DFT results

Crystal  Space group  Case  Functional  Result  lab value
Ti2NbC  -  (100)-oriented slab, about 10 Å thick (on the ordered crystal's own axes), with Cr for the outermost Ti  DFT-r2SCAN  magnetization M 0.5 μB per atom  -
BaBe2N2  I4/mcm  (101)-oriented surface, 7.0 Å film  r²SCAN+rVV10  conduction band minimum below the vacuum level 1.6 eV  -
TlSe-type TlInTe2  I4/mcm  -  rSCAN  calculated band gap 0.4 eV  band gap = 0.86 eV (indirect)
AuSn5P4  I4/mmm  (100)-oriented surface, 3.9 Å film  DFT-HSE06  calculated band gap 0.0 eV  -